Simulation summary

r2SCAN+rVV10 predicts that Ba-doped tetragonal (P42/nmc) ZrO2 with Ba on 3.12% of cation sites and compensating vacancies on 1.56% of O sites (coherent with the (111) plane of the polar phase at -1% biaxial strain, in its own most stable orientation, one SQS supercell (Zr31BaO63)) has a ⟨Z*⟩ of Ba of 2.83 e, a ⟨Z*⟩ of Zr of 5.42 e and a ⟨Z*⟩ of O of -2.71 e.
r2SCAN+rVV10 predicts that Ba-doped polar orthorhombic ZrO2 (Pca2₁) with Ba on 9.38% of cation sites and charge-compensating vacancies on 4.69% of O sites (fully relaxed, single Zr29Ba3O61 SQS) (remark: the polar phase is strongly distorted) has a ⟨Z*⟩ of Ba of 2.88 e, a ⟨Z*⟩ of Zr of 5.31 e and a ⟨Z*⟩ of O of -2.66 e.
r2SCAN+rVV10 gives Ba-doped tetragonal (P42/nmc) Hf0.5Zr0.5O2 with Ba on 6.25% of cation sites and compensating vacancies on 3.12% of O sites (fully relaxed, single Hf15Zr15Ba2O62 SQS) (remark: the tetragonal cell is distorted, and is tetragonal only on average) a ⟨Z*⟩ of Ba of 2.84 e, a ⟨Z*⟩ of Hf of 5.23 e, a ⟨Z*⟩ of Zr of 5.33 e and a ⟨Z*⟩ of O of -2.65 e.
r2SCAN+rVV10 gives Hf0.5Zr0.5O2:Ba (6.25 cat%) in the monoclinic P21/c phase with compensating V_O on 3.12% of sites (coherent with the (111) plane of the polar phase at +2% biaxial strain, in its own most stable orientation, one SQS supercell (Hf15Zr15Ba2O62)) a ⟨Z*⟩ of Ba of 2.89 e, a ⟨Z*⟩ of Hf of 5.17 e, a ⟨Z*⟩ of Zr of 5.22 e and a ⟨Z*⟩ of O of -2.61 e.
r2SCAN+rVV10 predicts that Ba-doped tetragonal (P42/nmc) Hf0.5Zr0.5O2 with Ba on 3.12% of cation sites and compensating vacancies on 1.56% of O sites (coherent with the (111) plane of the polar phase at 0% biaxial strain, in its own most stable orientation, one SQS supercell (Zr16Hf15BaO63)) (remark: the tetragonal cell is distorted, and is tetragonal only on average) has a ⟨Z*⟩ of Ba of 2.80 e, a ⟨Z*⟩ of Hf of 5.26 e, a ⟨Z*⟩ of Zr of 5.39 e and a ⟨Z*⟩ of O of -2.67 e.
r2SCAN+rVV10 gives Ba-doped polar orthorhombic HfO2 (Pca2₁) with Ba on 3.12% of cation sites and charge-compensating vacancies on 1.56% of O sites ((111) film, equibiaxial strain +2%, one SQS realization, cell contents Hf31BaO63) a ⟨Z*⟩ of Ba of 2.84 e, a ⟨Z*⟩ of Hf of 5.18 e and a ⟨Z*⟩ of O of -2.59 e.
r2SCAN+rVV10 predicts that Ba-doped tetragonal (P42/nmc) HfO2 with Ba on 6.25% of cation sites and compensating vacancies on 3.12% of O sites (coherent with the (001) plane of the polar phase at +2% biaxial strain, in its own most stable orientation, one SQS supercell (Hf30Ba2O62)) (remark: the tetragonal cell is distorted, and is tetragonal only on average) has a ⟨Z*⟩ of Ba of 2.83 e, a ⟨Z*⟩ of Hf of 5.16 e and a ⟨Z*⟩ of O of -2.59 e.
r2SCAN+rVV10 gives Hf0.25Zr0.75O2:Ba (6.25 cat%) in the monoclinic P21/c phase with compensating V_O on 3.12% of sites (fully relaxed, single Zr23Hf7Ba2O62 SQS) a ⟨Z*⟩ of Ba of 2.88 e, a ⟨Z*⟩ of Zr of 5.22 e, a ⟨Z*⟩ of Hf of 5.22 e and a ⟨Z*⟩ of O of -2.62 e.